HSE06 run on HfZrO4 (space group Pc), F on O's site next to Ti on Hf's site, polar orthorhombic phase, Hf and Zr in alternate (001) planes, charge -1, spin 1, on the O site with 2 Hf and 1 Zr at a mean 2.11 Å, about C1 symmetry, nucleus: O with 1 Hf at 2.10 Å, 2 Zr at 2.13 to 2.18 Å and 1 Ti at 2.20 Å, 2.2 Å from the atom with the most spin finished: ¹⁷O Fermi contact term = 1.29 MHz, electron–nuclear dipolar coupling constant T for ¹⁷O (A∥ = A_iso + 2T) = -1.12 MHz, N↑ − N↓ in the atom's Voronoi cell = 0.037 electrons, l = 1 component of the spin population in the atom's PAW sphere = 0.004 electrons
r2SCAN run on amorphous multicomponent oxide with In, Ga and Zn cations in a mole ratio of 10:1:1, O atom (bonded to 3 In; 2.61 Å from the defect) at an O vacancy with one H 2.5 Å away (charge -1; as H on metal; the missing O was bonded to 3 In and 1 Ga; the metals nearest to the vacant site are Ga at 1.6 Å, In at 2.1 Å, In at 2.2 Å, In at 2.4 Å and In at 3.6 Å) (remark: such values missed their lab check; a learned potential made the glass; the structure isn't a minimum in HSE06; metals trap two of the electrons, and in HSE06 such forms are almost never as stable as charge +1) finished: C_Q(¹⁷O) = 5.89 MHz, asymmetry parameter of the nuclear quadrupole interaction = 0.20
HSE06 run on monoclinic ZrO₂ (space group P2₁/c, no. 14), Si_Zr–Ta_Zr pair, charge 0, spin 1/2, about C1 symmetry, nucleus: O with 1 Si at 1.67 Å and 2 Zr at 2.12 to 2.20 Å, 1.67 Å from the atom with the most spin (remark: this charge is never the stable one) finished: ¹⁷O A-tensor eigenvalue of smallest magnitude = -38.3 MHz, principal component of A(¹⁷O) with the second-largest magnitude = -39.2 MHz, largest-magnitude principal value of the ¹⁷O hyperfine tensor = -66.3 MHz, core correction A1c to the ¹⁷O Fermi-contact hyperfine coupling = 6.60 MHz
HISS run on Ga dangling bond (backed by three N) with added NH2 near the interface of Al2SiO5 on GaN(0001), depth 0.8 Å in the GaN, Ga-polar (0001) face against Al₂SiO₅, interface 1 (remark: one site in one model; the site was built around H, so may be tight; a lower structure may be missing; the passivant also bonds to other atoms; not checked against measurements) finished: Eb (positive = bound) vs. free NH₂ radical, EF = E_VBM of GaN = 1.77 eV
optB88-vdW//rev-vdW-DF2 run on decomposition of surface-bound Al(CH₂CHCH₂)(CH₃)₂ to surface-bound Al(CH₂CHCH₂)(CH₃) and CH₃ on aluminum-terminated Ni₂Al₃(101̄1) (remark: this method puts whole depositions too far uphill) finished: surface reaction energy ΔE, each adsorbate in its own cell = -0.32 eV
r2SCAN run on amorphous multicomponent oxide with In, Ga and Zn cations in a mole ratio of 2:3:1, O atom (bonded to 1 In and 3 Ga; to 1 In and 2 Ga without the defect; 3.00 Å from the defect) at an O vacancy (charge 0; the missing O was bonded to 2 In and 2 Ga; nearest metals In at 1.9 Å, Ga at 1.9 Å, Ga at 2.4 Å, In at 2.4 Å and In at 3.6 Å) (remark: not checked against measurements; a learned potential made the glass; with the core hole its sign may differ) finished: initial-state O 1s core-level shift (CLS) from the mean O binding energy in the defect-free film = -0.37 eV, O 1s binding energy shift without final-state effects, relative to the same atom in the absence of the defect = -0.27 eV
r2SCAN run on ZnSe, F_Se, net charge +1, off-centre F in the optimised geometry (remark: rough, as a distortion around the defect is nearly unstable) finished: spring constant for stretching between fluorine and each of the 2 closest zinc atoms adjacent to it or to its initial position = 3.1 eV/Å², longitudinal spring constant between fluorine and its 3rd through 4th nearest zinc atoms among the neighbors of its relaxed and initial positions = -0.5 eV/Å²
HSE06 ΔSCF run on SiO2 on Si(001) (model 2), Si atom (bonded to 4 O at 1.62 to 1.65 Å; 3.9 Å from the defect's centre; 2.3 Å into the amorphous SiO2 from the other interface) at interstitial H (charge +1; 5.4 Å into the amorphous SiO2 from the interface) in a stack (remark: atoms' shifts narrowly missed their lab check; one small model of the interface; the frozen core made Si's shifts 12% too large in test molecules) finished: change in the same atom's Si 2p binding energy on introducing the defect = 0.63 eV
PBE0-D3(BJ)//ωB97X-D3(BJ) run on Ta((CH₃)₃CN)(N(CH₃)₂)3 + SiHCl₃ gas-phase silylation to Ta((CH₃)₃CN)(N(CH₃)₂)2(SiCl₃) + HN(CH₃)₂ (remark: not checked against measurements; one step's saddle wasn't found in DFT) finished: relative enthalpy ΔH of the singlet TS in step 1 of 2 at 298 K (separated reactants as zero) = 36.1 kJ mol⁻¹
RPBE//rev-vdW-DF2 run on dissociation of adsorbed AlH₂(CH₃) into adsorbed AlH(CH₃) and H on the Al/Ru-terminated RuAl(110) surface (remark: the top lies below the separated reactants or products) finished: transition-state energy referenced to the vapour-phase reactant = -3.33 eV
LAK on r2SCAN geometries run on bulk BP (F-43m) in which 1.56% of the boron sites are occupied by tin (impurity density 6.7×10²⁰ cm⁻³), without spin-orbit coupling, periodic arrangement of neutral dopant atoms, undoped bulk r2SCAN cell dimensions (remark: not checked against measurements) finished: Fermi-surface band velocity as a fraction of the undoped band's, corrected for folding by the dopant superlattice = 1, retained spectral weight (unfolded band, Fermi surface) = 86 %, contribution of tin orbitals to the band on the Fermi surface (FS) = 4.3 %, projected weight of the undoped band on the atom to be replaced, at the Fermi surface = 0.6 %
optB88-vdW//rev-vdW-DF2 run on cyclic CH(SiI₃)CHCHCHCH adsorbed on the Si-terminated HfSi(210) surface (lattice parameters b < c < a) (remark: the same calculation in rev-vdW-DF2 missed its lab check) finished: E_ads (negative if bound) = -2.69 eV, ΔEf [HI(g)/SiH₄(g)/CH₄(g)/H₂(g) reference] = 1.03 eV
harmonic transition-state theory on r2SCAN+rVV10//rev-vdW-DF2 run on the reaction SiI3N(C(CH3)(NCH(CH3)2))(CH(CH3)2)* → iPr-amd* + SiI3* on Ni/Si-terminated NiSi(010) (axes b < a < c), iPr-amd: N,N'-diisopropylacetamidinate (remark: the same calculation in rev-vdW-DF2 missed its lab check on barriers; an adsorbate has partly split; the surface itself rearranges; a lower path, on which other bonds change too, may exist; only an estimate, as no saddle converged; further bonds break past the saddle) finished: log10 kb (s⁻¹ per site, unit coverages) at 300 °C = -19.1
r2SCAN run on rutile TiO₂ (space group P4₂/mnm, no. 136), Mo_Ti, spin state with total moment 1 μB for defect charge +1 and 2 μB for defect charge 0 (remark: depends on the cell's size; from an extrapolated curve; such values missed their lab check) finished: reorganisation energy λ for q = 0, starting at the q = +1 equilibrium geometry = 0.58 eV, Huang–Rhys factor in charge state 0, starting from the geometry of charge state +1 = 17
LAK on r2SCAN geometries run on amorphous ternary oxide containing gallium and zinc in a mole ratio of 5 to 1, O atom (bonded to 3 Ga; 2.91 Å from the defect) at interstitial H (charge -1; as a hydroxyl; nearest metals Ga at 2.4 Å, Ga at 2.5 Å, Ga at 2.8 Å, Ga at 3.0 Å and Ga at 3.2 Å) (remark: such values missed their lab check; a learned potential made the glass; metals trap two of the electrons; includes a lasting rearrangement of the glass) finished: C_Q(¹⁷O) = 5.06 MHz
r2SCAN on r2SCAN+rVV10 geometries run on adsorbate-free Pt(111), surface Pt atom (bonded to 9 Pt, and to Si of the adsorbate; 0.1 Å above the adsorbate-free surface's top heavy atom) beside reacted SiHCl3 (split into Cl3Si (on Pt) and H (on Pt)), surface coverage 0.94 nm⁻² (remark: other products may be lower) finished: ground-state q_Bader(Pt) = -0.63 e, final-state Bader charge of Pt, including the core-hole charge = -0.51 e
rev-vdW-DF2//r2SCAN+rVV10 run on rearranged form of bare β-Si3N4(0001), after adsorbing 18.7 H per nm², reaction 1/2 H2(g) → H(surface), 1.50 nm² cell (remark: not checked against measurements; a rebuilt layer, which a real surface needn't reach; its edge-sharing tetrahedra may be unusually reactive) finished: mean energy of reaction for building up this coverage from zero = -0.67 eV, average reaction energy from 12.0 per nm² to this coverage = 0.24 eV
ωB97M-V/C-PCM//B3LYP-D4 run on HF-induced rupture of the Si-O linkage in the Si(CH₂OH)(OH)₂-OSiH₃ cluster (a model of a low-k film or a silane monolayer) in aqueous solution, 3 added explicit waters, c(etchant) = 1 mol/L, along the associative path (remark: this method missed its lab check) finished: activation free energy at 25 °C (largest rise from the reactants or any earlier minimum) = 63.5 kJ mol⁻¹, base-10 logarithm of the per-bond Eyring rate in s⁻¹ at 25 °C and an etchant concentration of 1 mol L⁻¹ = 1.7
HSE06 on r2SCAN geometries run on amorphous ternary oxide containing indium and zinc in a mole ratio of 1 to 2, O atom (bonded to 3 In and 1 Zn; to 3 In and 2 Zn without the defect; 3.13 Å from the defect) at an O vacancy (charge 0; the missing O was bonded to 2 In and 2 Zn; nearest metals Zn at 2.1 Å, Zn at 2.2 Å, In at 2.3 Å, In at 2.6 Å and Zn at 3.3 Å) (remark: such values missed their lab check; a learned potential made the glass) finished: C_Q(¹⁷O) = -1.47 MHz
rev-vdW-DF2 run on pristine TiN(100), ordered monolayer of the sulfonic acid C6H6O3S (R-SO3H → RSO3* + ½ H2, R = phenyl), 3.74 molecules/nm², 1 per cell finished: average number of bonds anchoring the adsorbate to the surface = 2 per molecule, average distance from the adsorbate's O to the surface Ti atoms it is bonded to = 2.08 Å
r2SCAN+rVV10 run on hydroxylated β-Ga2O3(010), with 5.8 terminal OH and 5.8 bridging OH per nm², reaction O-ZnCl* + H2O → O-Zn(OH)* + HCl (co-reactant's ligand exchange; following O-H* + ZnCl2 → O-ZnCl* + HCl; the grafted Zn is bonded to one O and two OH of the surface), 1.37 nm² cell (remark: the reference surface relaxed to a lower form) finished: length of the newly formed Zn-O bond in the product = 1.92 Å
PBEsol run on Σ17 (410)[001] symmetric tilt grain boundary in fcc Cu, uniaxial tension normal to the boundary at 0 K, in-plane lattice fixed, 54-site bicrystal, narrowest width 3.6 Å, boundary spacing 12 Å (remark: not checked against measurements) finished: σ_ideal/σ_ideal,bulk − 1, bulk pulled the same way in its primitive cell = -36.3 %
r2SCAN+rVV10 run on adsorbate-free Ir(111), reaction MoCl4* → MoCl3* + Cl* (further dissociation; following MoCl5 → MoCl4* + Cl*; the grafted Mo is bonded to four Ir of the surface), cell cross-section 1.02 nm² parallel to the surface finished: zero-point energy correction to the reaction energy = -0.01 eV
PBEsol run on AlN:Zr with compensating cation vacancies, layered hexagonal with the layers fixed flat, cation-site fractions 6.25% Zr and 2.08% vacant, in-plane lattice fixed to that of wurtzite (0001) at +3% biaxial strain, one Al₄₄Zr₃N₄₈ special quasirandom structure (remark: not checked against measurements) finished: lattice parameter a = 3.253 Å, unit-cell parameter c = 4.288 Å
r2SCAN on r2SCAN+rVV10 geometries run on SiO₂(101) (α-cristobalite, single SiOH: 4.9 nm⁻²), C atom (in a molecule with no bond to the surface; bonded to 3 H and C; one of 2 alike) of intact adsorbed Et2S, surface coverage 0.61 nm⁻² finished: ground-state q_Bader(C) = 0.05 e, final-state Bader charge of C, including the core-hole charge = -1.10 e, adsorbate's uptake of Bader electrons in response to core ionisation (overstates the charge transfer) = 0.06
r2SCAN run on N segregated at the Σ9 (114)[11̄0] symmetric tilt grain boundary in bcc W, solute coverage of one atom per 0.85 nm² (remark: only its sign was checked against measurements) finished: change in ideal work of separation per segregant atom, Rice-Wang thermodynamic model, segregant remaining at its as-fractured site (negative if embrittling) = -0.66 eV, change in work of separation per unit area (solute left in its as-cleaved position) = -0.12 J/m²
r2SCAN-D4//ωB97X-D3(BJ) run on the reactant complex of the gas-phase ligand exchange MoBr4 + SiH3N(CH3)2 → Mo(N(CH3)2)Br3 + SiH3Br, triplet (remark: not checked against measurements) finished: relative enthalpy ΔH at 298 K (isolated reactants taken as zero) = -58.9 kJ mol⁻¹
r2SCAN run on ZrN (space group Fm-3m), under a constant hydrostatic pressure of 8 GPa, in tension along [100], other stresses relaxed, stress and strain counted from the hydrostatic state finished: minimum eigenvalue of the acoustic tensor at 7.5% tensile strain = 96.3 GPa
r2SCAN run on O vacancy complexed with added fluorine near the interface of a Si₄O₅N₂ film with its Si(001) substrate, z = 1.5 Å into amorphous Si₄O₅N₂, with z = 0 at interface 1 (remark: one site in one model; not checked against measurements) finished: fluorine binding energy relative to the interstitial 4.7 Å inside amorphous Si₄O₅N₂, with the Fermi level at the silicon valence band maximum (positive if bound) = 1.30 eV, EB for F relative to F_i 4.7 Å into a-Si₄O₅N₂ (EF at Si midgap, EB > 0 bound) = 0.54 eV
DD-PBE0 on HSE06 geometries run on wurtzite AlN (space group P63mc), W on Al's site, charge 0, spin 3/2, about Cs symmetry, nucleus: W with 4 N at 2.00 to 2.18 Å, part of the defect and with the most spin (remark: transition-metal guests' couplings missed their lab check; the ground state is unsure; much of the isotropic part may be the PAW potential's error; the PAW potential made test molecules' isotropic parts too large; the orbital term is left out, and may be large; the isotropic part lacks core polarization) finished: isotropic hyperfine parameter a for ¹⁸³W = -41.4 MHz
rev-vdW-DF2 run on dissociation of adsorbed SiH₃N(CH₃)₂ into SiH₂N(CH₃)₂* and H* on Si-terminated Mo₃Si(110) bearing 3.7 N(CH₃)₂ per nm², 1.35 nm² of surface per periodic cell (remark: the layer rearranges into a higher form than its reference, and a lower one may exist; the search may have missed a lower arrangement of the layer) finished: length of the breaking Si-H bond in the transition state = 2.43 Å, absolute value of the transition-state imaginary frequency, frozen slab = 315 cm-1, net charge on the adsorbate at the saddle point (Bader partitioning) = -0.56 e, ΔE_ZPE‡ for the forward reaction = -0.08 eV
RPBE//r2SCAN+rVV10 run on otherwise clean Si₀.₅Ge₀.₅(001)-(2×1) strained to the Si lattice constant (−2.0%), reaction In(CH3)2* → InCH3* + CH3* (decomposition of an adsorbed fragment; the group's CH3 moves to a surface Si atom that is three or more bonds from its site, and its In atom bonds to a surface Si atom that is two bonds from its site) at the two atoms of one dimer (Si-In(CH3)2 and Si-CH3), cell cross-section 2.36 nm² parallel to the surface (remark: not checked against measurements; a state with two lone dangling bonds may have a lower, spin-polarized form; one random arrangement of the alloy; the initial surface has a lower form) finished: reaction energy (negative = exothermic) = -1.19 eV